Simulation summary

Q: What does SCAN+rVV10 give for Hg2SSe in P-4m2?
A: The ΔE relative to I-42d is 2.84 meV/atom.